r²SCAN+rVV10//rev-vdW-DF2 run on Zn(C₂H₅)(acac)* → Zn(C₂H₅)* + acac* on Rh(111), acac: acetylacetonate (remark: the same calculation in rev-vdW-DF2 missed its lab check; the slab's lower magnetic state isn't used) finished: activation barrier from the adsorbed reactant = 0.36 eV, energy of the transition state relative to the gas-phase reactant = -2.67 eV
optB88-vdW//rev-vdW-DF2 run on reaction Zn(dmap)* → Zn* + dmap* on Cu(111), dmap: 1-dimethylamino-2-propoxide (remark: the same calculation in rev-vdW-DF2 missed its lab check) finished: activation barrier from the adsorbed reactant = 0.72 eV
rev-vdW-DF2 run on the reaction Ti(NH2)F* → Ti(NH2)* + F* on N/Ti-terminated TiN(100) (remark: this method missed its lab check) finished: activation barrier from the adsorbed reactant = 1.94 eV
RPBE//rev-vdW-DF2 run on elementary step CNH₂* + * → CNH* + H* on θ-CuAl₂(001) with Al termination finished: activation barrier from the adsorbed reactant = 1.36 eV
optB88-vdW//rev-vdW-DF2 run on cyclo[CH(SiI₂)CHCHCHCH]* dissociation to (Cp)* and SiI₂* over Si-terminated C49 TiSi₂(021) (indexed with a < c < b) (remark: the same calculation in rev-vdW-DF2 missed its lab check) finished: activation barrier from the adsorbed reactant = 1.04 eV
optB88-vdW//rev-vdW-DF2 run on the reaction SiCl2I* → SiClI* + Cl* on Si-terminated NiSi2(111) (remark: the same calculation in rev-vdW-DF2 missed its lab check) finished: activation barrier from the adsorbed reactant = 0.88 eV
r²SCAN+rVV10//rev-vdW-DF2 run on dissociation of adsorbed AlBr₂Cl into adsorbed AlBr₂ and Cl on the Al/Sc-terminated Al₃Sc(111) surface (remark: the same calculation in rev-vdW-DF2 missed its lab check) finished: activation barrier from the adsorbed reactant = 0.25 eV, energy of the transition state relative to the gas-phase reactant = -1.79 eV
RPBE//rev-vdW-DF2 run on dissociation step *CH₂OH → *CH₂ + *OH on the (111) facet of Ni finished: activation barrier from the adsorbed reactant = 0.66 eV